| Crystal | Space group | Case | Theory | Remark | Result |
|---|---|---|---|---|---|
| GaNi2O4(110) slab | Fd-3m, no. 227 | a half-occupied layer of O termination above a half-occupied layer of NiO and NiGaO2 | DFT-r2SCAN | - | moment within spheres of topmost atoms (Ni) 1.46 μB |
| alpha-aluminium oxide | - | Cl–O defect pair (Cl_O–O_i) | DFT-HSE06 | - | binding energy (positive if they attract) (Cl_O(+1) + O_i(+1) → Cl_O–O_i(+2)) 0.06 eV; binding energy (positive if they attract) (Cl_O(+1) + O_i(0) → Cl_O–O_i(+1)) 0.41 eV; binding energy (positive if they attract) (Cl_O(+1) + O_i(-2) → Cl_O–O_i(-1)) 1.27 eV |
| Bi2Se3 | C2/m | Bi on Se's site, site 4i at 0.43 0 0.14, in the growth that favours it most | r2SCAN+rVV10 with HSE06 band edges | - | formation energy with Fermi level in mid gap 0.65 eV |
| Sc4Ba3O9(01-12) slab | R-3m, no. 166 | BaO termination above O, from the bulk band edges | DFT-HSE06 | - | electron affinity -0.05 eV |
| BaCu2Si2O7 | Pnma | (100) surface, ending in O over half a plane of Ba2Si4, 2 O and 2 O, from the bulk band edges | DFT-r2SCAN | - | ionization potential 5.66 eV |
| Tl2PbCuN6O12(010) slab | Fmmm, no. 69 | a half-occupied layer of Tl2O4 termination above N | DFT-r2SCAN | - | filled surface states above valence top 0.19 eV; empty surface states below conduction bottom 0.10 eV; tensile surface stress averaged over directions 0.0 N/m |
| DyNa3Cl6 | P21/c, no. 14 | antisite Dy on the Na sublattice (Dy_Na), at (0.21, 0.09, 0.74) on a 4e lattice site | r2SCAN+rVV10 with HSE06 band edges | - | emission width at 300 K (hole capture at charge +1) 0.68 eV |
| Ta2SnO6 | C2/c, no. 15 | O vacancy (V_O), 8f site at (0.07, 0.08, 0.59) | r2SCAN with HSE06 band edges | further charges may be stable | unpaired electrons (charge +2) 0.00; unpaired electrons (charge +1) 1; unpaired electrons (charge 0) 0.00 |